bixbyite In2O3 in Ia-3, cubic, Ti–vacancy defect pair (Ti_{In}–Va_{In}), on the In site with 6 O neighbours at a mean 2.18 Å and the In site with 6 O neighbours at a mean 2.19 Å, net spin 1 μB at charge +1 and 0 μB at charge 0 / DD-r2SCAN + one-dimensional multiphonon theory with HSE06 coupling (remark: one charge is never the lowest (negative U); the host also self-traps holes; from an extrapolated curve; such values missed their lab check badly, and real capture can be far faster) / direct MPE hole capture cross section at room temperature (initial charge 0) 8.5e-17 cm²
diamond cubic Si in Fd-3m, S on Si's site next to Sb on Si's site, net spin 0 μB at charge +1 and 1 μB at charge 0 / HISS + one-dimensional multiphonon theory with HSE06 coupling (remark: it has rearranged away from the named sites; depends on the cell's size; from an extrapolated curve; near or past the s-wave limit, so it only shows fast capture; depends on where the coupling is taken; such values missed their lab check badly, and real capture can be far faster) / electron capture cross-section σ_n at room temperature via direct multiphonon emission, defect charge q = +1 before capture 2.2e-13 cm²
low quartz (SiO2), interstitial B atom (B_{i}), net spin 1 μB at charge 0 and 0 μB at charge -1, in a metastable form at charge -1 / HISS + one-dimensional multiphonon theory with HSE06 coupling (remark: one charge is never the lowest (negative U); a lower electronic state was found; one vibration describes it poorly; such values missed their lab check badly, and real capture can be far faster) / electron capture cross-section σ_n at room temperature via direct multiphonon emission, defect charge q = 0 before capture 7.1e-16 cm²
antiferrodistortive SrTiO3, Al substitutional on Ti (Al_{Ti}), net spin 1 μB at charge 0 and 0 μB at charge -1 / HISS + one-dimensional multiphonon theory with HSE06 coupling (remark: one charge is never the lowest (negative U); depends on the cell's size; may include a distortion of the host itself; from an extrapolated curve; other routes probably dominate; such values missed their lab check badly, and real capture can be far faster) / direct MPE hole capture cross section at room temperature (initial charge -1) 6.3e-15 cm²
hexagonal GaN, Li–Mg defect pair (Li_{Ga}–Mg_{Ga}), net spin 2 μB at charge +1 and 1 μB at charge 0 / HISS + one-dimensional multiphonon theory with HSE06 coupling (remark: the same atoms are lower as another defect; other routes probably dominate; such values missed their lab check badly, and real capture can be far faster) / electron capture cross-section σ_n at room temperature via direct multiphonon emission, defect charge q = +1 before capture 1.3e-24 cm² / direct MPE hole capture cross section at room temperature (initial charge 0) 1.5e-16 cm²
InGaZnO4 (indium gallium zinc oxide) in P2/m, monoclinic, Sn–vacancy defect pair (Sn_{Ga}–Va_{In}), with its cations ordered, on the In site with 6 O neighbours at a mean 2.19 Å, net spin 1 μB at charge -1 and 0 μB at charge -2 / HSE06 + one-dimensional multiphonon theory (remark: the same atoms are lower as another defect; such values missed their lab check badly, and real capture can be far faster) / electron capture cross-section σ_n at room temperature via direct multiphonon emission, defect charge q = -1 before capture 2.3e-18 cm² / electron capture cross-section σ_n at 150 K via direct multiphonon emission, defect charge q = -1 before capture 3.8e-19 cm² / electron capture cross-section σ_n at 450 K via direct multiphonon emission, defect charge q = -1 before capture 5.5e-18 cm² / direct multiphonon rate coefficient for electron capture at room temperature into the defect with initial charge q = -1 5.3e-11 cm³/s / activation energy of the electron capture cross-section near 300 K, charge state -1 0.06 eV
B1 N1 in F-43m, cubic, B self-interstitial (B_{i}), net spin 0 μB at charge +1 and 1 μB at charge 0, in a metastable form at charge +1 / DD-r2SCAN + one-dimensional multiphonon theory with HSE06 coupling (remark: the carrier changes its orbital on the way; one vibration describes it poorly; from an extrapolated curve; such values missed their lab check badly, and real capture can be far faster) / direct MPE hole capture cross section at room temperature (initial charge 0) 2.5e-20 cm²
monoclinic HfO2, oxygen divacancy (Va_{O}–Va_{O}), on the O site with 4 Hf neighbours at a mean 2.20 Å and the O site with 4 Hf neighbours at a mean 2.20 Å, net spin 0 μB at charge -2 and 1 μB at charge -3 / DD-r2SCAN + one-dimensional multiphonon theory with HSE06 coupling (remark: the spin is unsure; a lower electronic state was found; such values missed their lab check badly, and real capture can be far faster) / electron capture cross-section σ_n at room temperature via direct multiphonon emission, defect charge q = -2 before capture 1.2e-17 cm²
4H-SiC, Ti–vacancy defect pair (Ti_{Si}–Va_{Si}), on the hexagonal site of Si and the quasi-cubic site of Si, net spin 3 μB at charge -1 and 2 μB at charge -2 / HSE06 + one-dimensional multiphonon theory (remark: the same atoms are lower as another defect; the spin is unsure; other routes probably dominate; such values missed their lab check badly, and real capture can be far faster) / electron capture cross-section σ_n at room temperature via direct multiphonon emission, defect charge q = -1 before capture 9e-22 cm² / electron capture cross-section σ_n at 150 K via direct multiphonon emission, defect charge q = -1 before capture 2e-22 cm² / electron capture cross-section σ_n at 450 K via direct multiphonon emission, defect charge q = -1 before capture 2.3e-21 cm² / direct multiphonon rate coefficient for electron capture at room temperature into the defect with initial charge q = -1 1.8e-14 cm³/s / activation energy of the electron capture cross-section near 300 K, charge state -1 0.06 eV
wurtzite ZnO in P63mc, S on O's site next to a vacancy of O, net spin 0 μB at charge +2 and 1 μB at charge +1, in a metastable form at charge +1 / HISS + one-dimensional multiphonon theory with HSE06 coupling (remark: one charge is never the lowest (negative U); from an extrapolated curve; near or past the s-wave limit, so it only shows fast capture; such values missed their lab check badly, and real capture can be far faster) / electron capture cross-section σ_n at room temperature via direct multiphonon emission, defect charge q = +2 before capture 3.4e-12 cm²
zinc-blende GaSb in F-43m, cubic, Sb-on-Ga antisite (Sb_{Ga}), net spin 0 μB at charge +2 and 1 μB at charge +1 / r2SCAN + one-dimensional multiphonon theory with HSE06 coupling (remark: from an extrapolated curve; other routes probably dominate; such values missed their lab check badly, and real capture can be far faster) / electron capture cross-section σ_n at room temperature via direct multiphonon emission, defect charge q = +2 before capture 9.1e-16 cm²
monoclinic Ga2O3, C–H defect pair (C_{O}–H_{i}), on the O site with 3 Ga neighbours at a mean 1.91 Å, net spin 0 μB at charge +3 and 1 μB at charge +2, in a metastable form at charge +3 / HISS + one-dimensional multiphonon theory with HSE06 coupling (remark: it has rearranged away from the named sites; one charge is never the lowest (negative U); from an extrapolated curve; other routes probably dominate; such values missed their lab check badly, and real capture can be far faster) / electron capture cross-section σ_n at room temperature via direct multiphonon emission, defect charge q = +3 before capture 7.6e-18 cm²
wurtzite AlN in P63mc, S on N's site next to a vacancy of Al, net spin 1 μB at charge -1 and 0 μB at charge -2 / r2SCAN + one-dimensional multiphonon theory with HSE06 coupling (remark: from an extrapolated curve; other routes probably dominate; such values missed their lab check badly, and real capture can be far faster) / direct MPE hole capture cross section at room temperature (initial charge -2) 3.4e-20 cm²
beta-Si3N4, O–vacancy defect pair (O_{N}–Va_{N}), on the N site with 3 Si neighbours at a mean 1.73 Å and the N site with 3 Si neighbours at a mean 1.74 Å, net spin 0 μB at charge +2 and 1 μB at charge +1, in a metastable form at charge +1 / r2SCAN + one-dimensional multiphonon theory with HSE06 coupling (remark: one charge is never the lowest (negative U); the pair isn't bound at some charges; from an extrapolated curve; other routes probably dominate; such values missed their lab check badly, and real capture can be far faster) / electron capture cross-section σ_n at room temperature via direct multiphonon emission, defect charge q = +2 before capture 9.8e-21 cm²
rutile TiO2, Au substitutional on Ti (Au_{Ti}), net spin 1 μB at charge 0 and 0 μB at charge -1, in a metastable form at charge 0 and -1 / DD-r2SCAN + one-dimensional multiphonon theory with HSE06 coupling (remark: one charge is never the lowest (negative U); depends on the cell's size; the host also self-traps holes; a lower state was found; from an extrapolated curve; other routes probably dominate; depends on where the coupling is taken; such values missed their lab check badly, and real capture can be far faster) / direct MPE hole capture cross section at room temperature (initial charge -1) 6.7e-22 cm²
monoclinic ZrO2 in P2_1/c, monoclinic, Zr self-interstitial (Zr_{i}), net spin 0 μB at charge +2 and 1 μB at charge +1 / r2SCAN + one-dimensional multiphonon theory with HSE06 coupling (remark: a lower electronic state was found; from an extrapolated curve; near or past the s-wave limit, so it only shows fast capture; such values missed their lab check badly, and real capture can be far faster) / electron capture cross-section σ_n at room temperature via direct multiphonon emission, defect charge q = +2 before capture 5.5e-13 cm²
α-Al2O3 in R-3c, Mo on Al's site, net spin 1 μB at charge +2 and 2 μB at charge +1 / HSE06 + one-dimensional multiphonon theory (remark: from an extrapolated curve; depends on where the coupling is taken; such values missed their lab check badly, and real capture can be far faster) / direct MPE hole capture cross section at room temperature (initial charge +1) 2.8e-21 cm² / direct MPE hole capture cross section at 150 K (initial charge +1) 2.9e-22 cm² / direct MPE hole capture cross section at 450 K (initial charge +1) 1.1e-20 cm² / hole capture coefficient C_p at room temperature by direct multiphonon capture, initial charge state +1 2.3e-14 cm³/s / E_a(σ_p) near 300 K, q = +1 before capture 0.09 eV
rutile SnO2 in P4_2/mnm, tetragonal, Cu substitutional on Sn (Cu_{Sn}), net spin 3 μB at charge 0 and 2 μB at charge -1 / HISS + one-dimensional multiphonon theory with HSE06 coupling (remark: the spin is unsure; from an extrapolated curve; other routes probably dominate; such values missed their lab check badly, and real capture can be far faster) / electron capture cross-section σ_n at room temperature via direct multiphonon emission, defect charge q = 0 before capture 6.1e-24 cm²
rutile GeO2 in P4_2/mnm, tetragonal, Cr substitutional on Ge (Cr_{Ge}), net spin 2 μB at charge 0 and 3 μB at charge -1 / DD-r2SCAN + one-dimensional multiphonon theory with HSE06 coupling (remark: other routes probably dominate; such values missed their lab check badly, and real capture can be far faster) / direct MPE hole capture cross section at room temperature (initial charge -1) 1e-15 cm²
HfZrO4 in Pc, interstitial N, net spin 1 μB at charge +2 and 0 μB at charge +1, in a metastable form at charge +1 / r2SCAN + one-dimensional multiphonon theory with HSE06 coupling (remark: other routes probably dominate; such values missed their lab check badly, and real capture can be far faster) / electron capture cross-section σ_n at room temperature via direct multiphonon emission, defect charge q = +2 before capture 1.4e-20 cm²
hafnon (HfSiO4), Zn substitutional on Hf (Zn_{Hf}), net spin 0 μB at charge 0 and 1 μB at charge -1, in a metastable form at charge -1 / HSE06 + one-dimensional multiphonon theory (remark: a lower electronic state was found; one charge is never the lowest (negative U); one vibration describes it poorly; from an extrapolated curve; such values missed their lab check badly, and real capture can be far faster) / electron capture cross-section σ_n at room temperature via direct multiphonon emission, defect charge q = 0 before capture 4.3e-16 cm² / electron capture cross-section σ_n at 150 K via direct multiphonon emission, defect charge q = 0 before capture 5.3e-16 cm² / electron capture cross-section σ_n at 450 K via direct multiphonon emission, defect charge q = 0 before capture 4.4e-16 cm² / direct multiphonon rate coefficient for electron capture at room temperature into the defect with initial charge q = 0 2e-09 cm³/s / activation energy of the electron capture cross-section near 300 K, charge state 0 0.00 eV
zinc-blende GaAs, O–vacancy defect pair (O_{As}–Va_{As}), net spin 0 μB at charge 0 and 1 μB at charge -1 / DD-r2SCAN + one-dimensional multiphonon theory with HSE06 coupling (remark: one charge is never the lowest (negative U); the same atoms are lower as another defect; such values missed their lab check badly, and real capture can be far faster) / electron capture cross-section σ_n at room temperature via direct multiphonon emission, defect charge q = 0 before capture 1e-15 cm²
cubic Y2O3 in Ia-3, cubic, vanadium substitutional on Y, on the Y site with 6 O neighbours at a mean 2.28 Å, net spin 0 μB at charge +2 and 1 μB at charge +1 / DD-r2SCAN + one-dimensional multiphonon theory with HSE06 coupling (remark: the host also self-traps holes; such values missed their lab check badly, and real capture can be far faster) / direct MPE hole capture cross section at room temperature (initial charge +1) 3.2e-22 cm²
zinc-blende GaP, Pt substitutional on Ga (Pt_{Ga}), net spin 2 μB at charge +1 and 3 μB at charge 0 / HSE06 + one-dimensional multiphonon theory (remark: the spin is unsure; from an extrapolated curve; such values missed their lab check badly, and real capture can be far faster) / direct MPE hole capture cross section at room temperature (initial charge 0) 6.6e-15 cm² / direct MPE hole capture cross section at 150 K (initial charge 0) 3.8e-15 cm² / direct MPE hole capture cross section at 450 K (initial charge 0) 8.9e-15 cm² / hole capture coefficient C_p at room temperature by direct multiphonon capture, initial charge state 0 9.5e-08 cm³/s / E_a(σ_p) near 300 K, q = 0 before capture 0.02 eV